DFT results

Calculations on gaseous Hf(NMe2)3(OEt) (name: tris(dimethylamido)(ethoxo)hafnium) with ωB97X-D3(BJ) yield a Hf-N distance (center to ligand) of 2.041 Å, a Hf-O distance of 1.954 Å, a smallest N-Hf-N angle of 107 degrees, a largest N-Hf-N angle of 109 degrees and a N-Hf-O angle of 111 degrees. Calculations on the reaction Si-H* + MoO2Cl2 → Si-Cl* + MoHO2Cl on Si(100) (2×1) reconstructed surface with every dimer atom capped by one H (surface cell area 1.18 nm²) with HSE06-D3(BJ)//r²SCAN+rVV10 (remark: r2SCAN+rVV10 missed its lab check on barriers) yield a transition-state energy (relative to the separated reactants) of 0.31 eV. Calculations on the reaction O-H* + Mo(NtBu)2(NMe2)2 → O-Mo(NtBu)2(NMe2)* + HNMe2 (Mo(NtBu)2(NMe2)2 = bis(tert-butylimido)bis(dimethylamido)molybdenum) on methyl-terminated amorphous SiO₂ with residual OH (2.8 Si-CH₃ and 1.4 OH per nm²), a model of SiOCH (1.45 nm² slab cell, gas phase at 10 Pa) with transition-state theory on ωB97M-V//r²SCAN+rVV10 (remark: r2SCAN+rVV10 missed its lab check on sticking probabilities; one patch of a glass that a learned potential made; the slab may have a lower form) yield a Arrhenius activation energy of the reaction from the adsorbed state (250 °C) of 0.21 eV, a log10 of the rate constant of the reaction from the adsorbed state in s⁻¹ (250 °C) of 10.4, a log10 of the reverse rate constant in s⁻¹ (250 °C) of 5.0 and a log10 of the reaction probability per collision (250 °C) of -0.3. Calculations on the metal atom (of those within 4 Å) whose 1s level changes most at interstitial H (charge +1) in amorphous In-Ga-Zn-O (In:Ga:Zn = 3:2:1) with HSE06 ΔSCF on r²SCAN geometries (remark: not checked against measurements; a learned potential made the glass) yield a scatter (1σ) of the core-level Ga 2p binding-energy shift (over 4 sites where that is Ga) of 0.36 eV. Calculations on a Ga atom (neighbours O at 1.89, 1.90, 1.91, 1.95 and 1.99 Å; nearest metal Ga at 2.85 Å; 4.05 Å from the defect) at an O vacancy (charge +1; the missing O was bonded to 3 Ga; nearest metals Ga at 1.7 Å, Ga at 1.7 Å, Ga at 2.5 Å, Ga at 3.1 Å and Ga at 3.1 Å) in amorphous form of Ga₂O₃ with HSE06 on r²SCAN geometries (remark: a learned potential made the glass; this form is never the stable one in HSE06) yield a net s spin on the atom (in its PAW sphere) of 0.002 electrons, a net p spin on the atom (in its PAW sphere) of 0.002 electrons and a net d spin on the atom (in its PAW sphere) of 0.001 electrons. With r²SCAN+rVV10, we obtain for an unsupported 8-cation-layer (101) slab cleaved from ferroelectric o-HfO₂ (Pca21) (polar axis along c, 4 H₂O adsorbed on each surface per 36 Å² cell) (remark: not checked against measurements; it may have no barrier to the lower form; only metastable) a change from the bulk in the spacing between cation layers 1 and 2 (counted from the polarization's positive face) of -7.6 %, a change from the bulk in the spacing between cation layers 2 and 3 (counted from the polarization's positive face) of 2.6 %, a change from the bulk in the spacing between cation layers 3 and 4 (counted from the polarization's positive face) of 1.5 %, a change from the bulk in the spacing between cation layers 4 and 5 (counted from the polarization's positive face) of 1.2 %, a change from the bulk in the spacing between cation layers 5 and 6 (counted from the polarization's positive face) of 1.6 % and a change from the bulk in the spacing between cation layers 6 and 7 (counted from the polarization's positive face) of 0.7 %. With r²SCAN+rVV10, we obtain for a free-standing (0001) film of 8 cation layers cut from layered hexagonal (P63/mmc) GaN (indexed on a 3.3 × 3.3 × 4.7 Å cell, bare) (remark: not checked against measurements) a mean bond length of N bound to 4 cations (at the surface) of 2.01 Å and a mean Bader charge of N bound to 4 cations (at the surface) of -1.61 e. Calculations on an In atom (bonded to 6 O; 3.82 Å from the defect) at an O vacancy holding two H (charge 0; as two H on metals; the missing O was bonded to 2 In and 2 Zn; nearest metals In at 2.1 Å, Zn at 2.2 Å, Zn at 2.3 Å, In at 2.3 Å and Zn at 3.3 Å) in amorphous In-Zn-O with In:Zn = 2:1 with r2SCAN meta-GGA (remark: such values missed their lab check, which had only other elements; a learned potential made the glass; the sign means little, as η is near 1) yield a quadrupole coupling C_Q of ¹¹⁵In of -196 MHz and a field-gradient asymmetry η of 0.99.